Calculated properties

Formula, Space group, System, Theory, Remark, Core-level Ti 2p binding-energy shift (relative to Ti on Hf's site at charge 0) [eV]
HZO, #7, "pair made of a titanium-on-hafnium substitution and a magnesium-on-hafnium substitution, polar orthorhombic phase, Hf and Zr in alternate (001) planes, charge 0, atom: Ti with 6 O at 1.84 to 2.29 Å, part of the defect", HSE06 ΔSCF on r2SCAN geometries, "such values missed their lab check, which had only other elements", -0.28